Computed values

Task: estimate the r2SCAN+rVV10 result for Ca₃BiN (P6₃/mmc).
Answer: K0 52 GPa

Q: What does r²SCAN give for MgGa10O16 (R3m)?
A: The K0 is 188 GPa.

Q: What does r²SCAN give for ZnAlAsS (I2₁2₁2₁)?
A: The K0 is 70 GPa.

Q: What does r2SCAN+rVV10 give for Fe₃Ge (Pm-3m)?
A: The K0 is 172 GPa.

Task: estimate the r²SCAN result for CdAl₄Sb₄S (R3m).
Answer: K0 55 GPa

Q: What does r²SCAN give for NaFe₂Si₂ (I4/mmm)?
A: The K0 is 105 GPa.

Q: What does r²SCAN give for Sc₅CS₄ (I4/m)?
A: The K0 is 106 GPa.

Q: What does r²SCAN give for Hf₂Sn (Pnma)?
A: The K0 is 121 GPa.

Q: What does r²SCAN give for Y₂TiO₅ (Pnma)?
A: The K0 is 151 GPa.

Task: estimate the r²SCAN result for La₂(CN₂)NCl (Cmmm).
Answer: K0 78 GPa

Task: estimate the r2SCAN+rVV10 result for Sr₃Ag₂ (R-3).
Answer: K0 24 GPa

Q: What does r2SCAN+rVV10 give for hexaindium heptasulfide (In₆S₇) (P2₁/m)?
A: The K0 is 49 GPa.